Computed values

Ru(0001)-p(2×2)-O (θ = 1/4, hcp sites), surface Ru atom (bonded to H and 9 Ru; 1.2 Å below the adsorbate-free surface's top heavy atom) beside intact adsorbed SiHMe3, adsorbed at an areal density of 0.99/nm²
functional: PBEsol ΔSCF on r2SCAN+rVV10 geometries
remark: its lab check passed, but had no case like this; at best metastable, as a reacted form is lower
BE(Ru 3d5/2) relative to the Fermi edge with single-line experimental calibration: 279.67 eV
ΔEB(Ru 3d5/2) relative to the substrate line: -0.33 eV

clean RuAl(110) surface, surface Ru atom (bonded to 6 Al and 4 Ru, and to 2 Si of the adsorbate; 0.1 Å above the adsorbate-free surface's top heavy atom) beside reacted Si2Cl6 (split into Cl3Si2 (on Ru) and 3 × Cl (on Al and Ru)), adsorbed at an areal density of 1.00/nm²
functional: r2SCAN ΔSCF on r2SCAN+rVV10 geometries
remark: its lab check passed, but had no case like this; its calibration, in a metal, may not carry over; other products may be lower
BE(Ru 3d5/2) relative to the Fermi edge with single-line experimental calibration: 279.36 eV